Calculations on low-BaO5Si2 with r2SCAN yield a √⟨u²⟩ per Cartesian component for Ba at 298 K of 0.122 Å, a √⟨u²⟩ per Cartesian component for Si at 298 K of 0.100 Å and a √⟨u²⟩ per Cartesian component for O at 298 K of 0.131 Å.